Simulation summary

Calculations on rhombohedral Ge₃Te₄ (R3̄m) with optB86b-vdW (remark: doubtful) yield a DOS near EF (about ±0.2 eV) of 0.521 states/eV per atom.